Calculated properties

Formula  Symmetry  Theory  Result
TiCd  P4/nmm  PBEsol  DOS near E_F (about ±0.2 eV) 0.574 states/eV per atom; elastic tensor component C11 193.5 GPa; elastic tensor component C12 36.44 GPa; elastic tensor component C13 68.22 GPa; elastic tensor component C33 136.0 GPa; elastic tensor component C44 55.71 GPa
LaB6  Pm-3m  PBE  DOS near E_F (about ±0.2 eV) 0.134 states/eV per atom